bare Ru(0001) surface, tricarbonyl(2,3-dimethylbutadiene)ruthenium adsorbed on a full inhibitor layer of aniline (bound by aniline → C6H6N* + ½ H2; 1.9 per nm²), surface cell area 1.57 nm²
functional: rev-vdW-DF2//r2SCAN+rVV10
remark: not checked against measurements; it binds more strongly between the inhibitors
molecular E_ads, negative for exothermic adsorption: -0.71 eV

methylated a-SiO2 (SiOCH model) with 2.8 Si-CH3 and 1.4 OH per nm², tris(dimethylamino)(methyl)silane adsorbed, surface cell area 1.45 nm²
functional: ωB97M-V//r2SCAN+rVV10
remark: not checked against measurements; one patch of a glass that a learned potential made; the slab may have a lower form
molecular E_ads, negative for exothermic adsorption: -0.90 eV

amorphous InGaZnO_x (In/Ga/Zn molar ratio 1/1/4), O atom (bonded to 1 In, 1 Ga and 2 Zn at 1.86 to 2.28 Å), non-defective cell, melt-quench realization 4
functional: LAK on r2SCAN geometries
remark: such values missed their lab check; a learned potential made the glass
electric quadrupole coupling constant C_Q of the O-17 nucleus: -1.96 MHz

HfO2 in the antipolar orthorhombic phase, space group Pbca (No. 61), coherent with the (101) plane of the polar phase at -3% biaxial strain, in its own most stable orientation
functional: DFT-r2SCAN
remark: not checked against measurements
energy above the polar Pca2_1 film: -30.8 meV per formula unit

W2C (P-31m), Ti on W's site
functional: RPBE on r2SCAN geometries
remark: not checked against measurements
E_sol(Ti), μ_Ti = E_bulk(Ti), μ_W = E_bulk(W): -1.81 eV

Rb (Im-3m), r2SCAN structure
functional: r2SCAN + Boltzmann transport with a constant mean free path
remark: this method missed its lab check
ordinary Hall coefficient for ω_cτ ≪ 1 at 295 K (R_H < 0 for electrons): -5.92 ×10⁻¹⁰ m³/C

reaction [Zn(C2HO4)(H2O)4]⁺(aq) ⇌ [Zn(C2O4)(H2O)4](aq) + H⁺(aq), ligand, in any protonation state: oxalate
functional: ωB97M-V/SMD//B3LYP-D4 with no outer waters and a literature proton hydration energy
remark: this method missed its lab check; the method's mean absolute error on like measurements is 4.1 log units
−log K_a at 25 °C: -1.5
standard reaction free energy ΔG° at 25 °C: -8.7 kJ mol⁻¹

(110) face of silicon capped with chlorine atoms, reaction SiCl2(g) + Cl* → SiCl3* (insertion in a surface bond) at a surface Si atom, 1.25 nm² supercell
functional: r2SCAN+rVV10
remark: includes the strain of a crowded layer
d(Si–Si) at the TS (bond formed): 2.52 Å
d(Si–Cl) at the TS (bond formed): 2.18 Å
R(Si-Cl) in the transition-state geometry, bond broken: 2.47 Å
ν_i(TS), lower bound: 157 cm^-1